{"compound": "Ba2NiRhIn6", "space_group": "R-3m", "method": "r2SCAN", "field gradient Vzz (Ba) [×10²¹ V/m²]": -4.80, "field gradient's asymmetry (Ba)": 0.00, "quadrupole coupling size (Ba) [MHz]": 27.4, "highest NQR line (Ba) [MHz]": 13.7, "field gradient Vzz (Ni) [×10²¹ V/m²]": 0.57, "field gradient's asymmetry (Ni)": 0.00}
{"compound": "ScZnAlGe2", "space_group": "P3m1", "method": "r2SCAN", "field gradient Vzz (Sc) [×10²¹ V/m²]": 0.20, "field gradient's asymmetry (Sc)": 0.00, "quadrupole coupling size (Sc) [MHz]": 1.06, "highest NQR line (Sc) [MHz]": 0.227, "field gradient Vzz (Zn) [×10²¹ V/m²]": 1.67, "field gradient's asymmetry (Zn)": 0.00}
{"compound": "BaIn6Ge2", "space_group": "P4/mmm", "method": "r2SCAN", "field gradient Vzz (Ba) [×10²¹ V/m²]": 5.82, "field gradient's asymmetry (Ba)": 0.00, "quadrupole coupling size (Ba) [MHz]": 33.2, "highest NQR line (Ba) [MHz]": 16.6, "field gradient Vzz (Ge) [×10²¹ V/m²]": 5.33, "field gradient's asymmetry (Ge)": 0.00}
{"compound": "LuCo2Ge2", "space_group": "I4/mmm", "method": "r2SCAN", "field gradient Vzz (Lu) [×10²¹ V/m²]": -5.83, "field gradient's asymmetry (Lu)": 0.00, "quadrupole coupling size (Lu) [MHz]": 492, "highest NQR line (Lu) [MHz]": 105, "field gradient Vzz (Co) [×10²¹ V/m²]": -2.90, "field gradient's asymmetry (Co)": 0.00}
{"compound": "Rb2LiLuSb2", "space_group": "Ibam", "method": "r²SCAN+rVV10", "field gradient Vzz (Sb) [×10²¹ V/m²]": 10.0, "field gradient's asymmetry (Sb)": 0.15, "quadrupole coupling size (Sb) [MHz]": 132, "highest NQR line (Sb) [MHz]": 39.4}
{"compound": "Y8Si3SeS4", "space_group": "R-3m", "method": "r2SCAN", "field gradient Vzz (Si) [×10²¹ V/m²]": 0.14, "field gradient's asymmetry (Si)": 0.02, "field gradient Vzz (Se) [×10²¹ V/m²]": 3.18, "field gradient's asymmetry (Se)": 0.00}
{"compound": "orthorhombic PdSe2", "space_group": "Pbca", "method": "r²SCAN+rVV10", "field gradient Vzz (Se) [×10²¹ V/m²]": 36.9, "field gradient's asymmetry (Se)": 0.46}
{"compound": "TlYMo2O8", "space_group": "P-3m1", "method": "r2SCAN", "field gradient Vzz (Tl) [×10²¹ V/m²]": -10.6, "field gradient's asymmetry (Tl)": 0.00, "field gradient Vzz (Y) [×10²¹ V/m²]": -4.07, "field gradient's asymmetry (Y)": 0.00, "field gradient Vzz (Mo) [×10²¹ V/m²]": 0.97, "field gradient's asymmetry (Mo)": 0.00}
{"compound": "V4AlC2As", "space_group": "P-6m2", "method": "r2SCAN", "field gradient Vzz (As) [×10²¹ V/m²]": -11.2, "field gradient's asymmetry (As)": 0.00, "quadrupole coupling size (As) [MHz]": 84.2, "highest NQR line (As) [MHz]": 42.1}
{"compound": "FrRb2Au3P2", "space_group": "R-3m", "method": "r²SCAN+rVV10", "field gradient Vzz (P) [×10²¹ V/m²]": -1.29, "field gradient's asymmetry (P)": 0.00}
{"compound": "MnNiRh2", "space_group": "I-4m2", "method": "r2SCAN", "field gradient Vzz (Mn) [×10²¹ V/m²]": 0.41, "field gradient's asymmetry (Mn)": 0.00, "quadrupole coupling size (Mn) [MHz]": 3.29, "highest NQR line (Mn) [MHz]": 0.987, "field gradient Vzz (Ni) [×10²¹ V/m²]": 0.42, "field gradient's asymmetry (Ni)": 0.00}
{"compound": "Pd12Cu3Ag", "space_group": "P4/mmm", "method": "r2SCAN", "field gradient Vzz (Ag) [×10²¹ V/m²]": 0.43, "field gradient's asymmetry (Ag)": 0.00}
{"compound": "Y2AlSn2", "space_group": "P4/mbm", "method": "r2SCAN", "field gradient Vzz (Sn) [×10²¹ V/m²]": -16.0, "field gradient's asymmetry (Sn)": 0.38}
{"compound": "TlSO2Cl", "space_group": "P2_1", "method": "r²SCAN+rVV10", "field gradient Vzz (Cl) [×10²¹ V/m²]": 8.51, "field gradient's asymmetry (Cl)": 0.32, "quadrupole coupling size (Cl) [MHz]": 16.8, "highest NQR line (Cl) [MHz]": 8.55}
{"compound": "Sr3Zn2Al4", "space_group": "C2/m", "method": "r2SCAN", "field gradient Vzz (Zn) [×10²¹ V/m²]": 4.90, "field gradient's asymmetry (Zn)": 0.33, "quadrupole coupling size (Zn) [MHz]": 14.5, "highest NQR line (Zn) [MHz]": 4.25}
{"compound": "wurtzite CuH", "method": "r2SCAN", "field gradient Vzz (Cu) [×10²¹ V/m²]": 0.48, "field gradient's asymmetry (Cu)": 0.00, "quadrupole coupling size (Cu) [MHz]": 2.55, "highest NQR line (Cu) [MHz]": 1.28, "field gradient Vzz (H) [×10²¹ V/m²]": -0.041, "field gradient's asymmetry (H)": 0.00}
{"compound": "BaNiRuAs2", "space_group": "I-4m2", "method": "r2SCAN", "field gradient Vzz (Ba) [×10²¹ V/m²]": -8.56, "field gradient's asymmetry (Ba)": 0.00, "quadrupole coupling size (Ba) [MHz]": 48.9, "highest NQR line (Ba) [MHz]": 24.4, "field gradient Vzz (Ni) [×10²¹ V/m²]": 0.03, "field gradient Vzz (Ru) [×10²¹ V/m²]": -1.50}
{"compound": "Cu2Fe5(PO4)6", "space_group": "P-1", "method": "r²SCAN+U", "field gradient Vzz (Cu) [×10²¹ V/m²]": -17.3, "field gradient's asymmetry (Cu)": 0.52, "quadrupole coupling size (Cu) [MHz]": 92.1, "highest NQR line (Cu) [MHz]": 48.1}
{"compound": "AsI3F6", "space_group": "P-1", "method": "r²SCAN+rVV10", "field gradient Vzz (As) [×10²¹ V/m²]": -2.06, "field gradient's asymmetry (As)": 0.43, "quadrupole coupling size (As) [MHz]": 15.5, "highest NQR line (As) [MHz]": 7.99}
{"compound": "BaCa3Au2", "space_group": "C2/m", "method": "r2SCAN", "field gradient Vzz (Ba) [×10²¹ V/m²]": -4.94, "field gradient's asymmetry (Ba)": 0.65, "quadrupole coupling size (Ba) [MHz]": 28.2, "highest NQR line (Ba) [MHz]": 15.1}
{"compound": "Na2AgBr3", "space_group": "Immm", "method": "r²SCAN+rVV10", "field gradient Vzz (Na) [×10²¹ V/m²]": -0.047, "field gradient's asymmetry (Na)": 0.01, "quadrupole coupling size (Na) [MHz]": 0.117, "highest NQR line (Na) [MHz]": 0.059, "field gradient Vzz (Ag) [×10²¹ V/m²]": 0.72, "field gradient's asymmetry (Ag)": 0.78}
{"compound": "Zr2CoRu", "space_group": "P4/mmm", "method": "r2SCAN", "field gradient Vzz (Zr) [×10²¹ V/m²]": 2.76, "field gradient's asymmetry (Zr)": 1, "quadrupole coupling size (Zr) [MHz]": 11.8, "highest NQR line (Zr) [MHz]": 3.11, "field gradient Vzz (Co) [×10²¹ V/m²]": -0.38, "field gradient's asymmetry (Co)": 0.00}
{"compound": "Sc3InC2", "space_group": "P6_3/mmc", "method": "r2SCAN", "field gradient Vzz (In) [×10²¹ V/m²]": -11.7, "field gradient's asymmetry (In)": 0.02, "quadrupole coupling size (In) [MHz]": 219, "highest NQR line (In) [MHz]": 36.4, "field gradient Vzz (C) [×10²¹ V/m²]": 0.81, "field gradient's asymmetry (C)": 0.10}
{"compound": "Mg10PtBi4", "space_group": "I4/m", "method": "r²SCAN+rVV10", "field gradient Vzz (Bi) [×10²¹ V/m²]": -2.05, "field gradient's asymmetry (Bi)": 0.54, "quadrupole coupling size (Bi) [MHz]": 20.9, "highest NQR line (Bi) [MHz]": 3.40}